DFT results

Crystal	Symmetry	Case	Theory	Remark	Result
WMoN₂	P6̄m2, #187	external pressure of 5 GPa	DFT-r2SCAN	-	density of states within about 0.4 eV of the Fermi level 0.535 states/eV per atom
V2CrFe	Fm-3m	-	DFT-r2SCAN	doubtful: a missing or small moment may come from starting with too little spin, or none	bulk modulus 250 GPa
Au₂RbCsSSe	Amm2, #38	-	PET-MAD-S 1.6+D3(BJ) (machine-learned potential)	-	volume 35 Å³ per atom
Zn₂Be₂STe₃	Pmm2, #25	external pressure of 0.5 GPa	B1WC	-	calculated smallest direct gap 2.363 eV; median energy of the optical transitions 5.957 eV